Calculated properties

r2SCAN run on a-InGaZnO (In:Ga:Zn = 4:1:1), H atom (of a hydroxyl; nearest O at 1.025 and 1.43 Å; its O has In at 2.04 Å (which has 6 O), In at 2.10 Å (6 O)) at interstitial H (charge -1; as a hydroxyl; nearest metals Zn at 2.5 Å, In at 2.5 Å, In at 2.7 Å, In at 2.8 Å and In at 3.0 Å) (remark: such values missed their lab check, which had only other elements; a learned potential made the glass; metals trap two of the electrons, and in HSE06 such forms are almost never as stable as charge +1; includes a lasting rearrangement of the glass) finished: nuclear quadrupole coupling constant C_Q of ²H = 0.140 MHz, quadrupole asymmetry parameter η = 0.08
HSE06-D3(BJ)//r2SCAN+rVV10 with a ωB97M-V cluster correction run on β-Si3N4(0001) with 6.0 NH2 and 6.0 NH per nm², etch step (*N)2(*NH)SiCl + HCl(g) + H2O(g) → (*N)(*NH)SiCl2 + *NH + H2O(g) (HCl breaking the Si-N back bond (to *N), with H2O as the proton's relay), 1.50 nm² cell (remark: not checked against measurements; a better way to the gas may need less) finished: desorption energy of the gas-phase product = 0.46 eV
r2SCAN on HSE06 geometries run on polar orthorhombic hafnium oxide (Pca2₁, #29), Oᵢ–Zr_Hf complex, charge -1, spin 1/2, about C1 symmetry, nucleus: Hf with 8 O at 2.02 to 2.88 Å, 2.88 Å from the atom with the most spin (remark: this charge is never the stable one; the electron may be partly the host's own; the isotropic part lacks core polarization) finished: Hf-177 isotropic HFCC = -6.34 MHz, dipolar ¹⁷⁷Hf hyperfine coupling constant T (A∥ = a_iso + 2T) = -0.29 MHz
rev-vdW-DF2 run on Nb in place of one Al atom 2.4 Å below the Al(111) surface (remark: this method missed its lab check on pure metals) finished: Nb-for-Al substitution energy vs. solid niobium and aluminum = -0.76 eV, solute segregation energy (zero at the corresponding site 4.7 Å deep, negative where this site is more stable) = 0.39 eV